Calculated properties

YRu₄As₁₂ in Im-3 | r2SCAN | shear modulus 76.2 GPa | Young's modulus 193 GPa | ν 0.27 | ρ 7.48 g/cc | bulk modulus B 137 GPa | universal anisotropy index A^U 0.05
Na₃BS₃ in C2/c | r2SCAN + spin-orbit coupling | spin splitting ΔE_VB 0.00 meV | coefficient α of the SOC-induced valence-band spin splitting 0.00 eV Å | spin-orbit-induced spin splitting in the conduction band 0.00 meV | spin-splitting coefficient α_CB 0.00 eV Å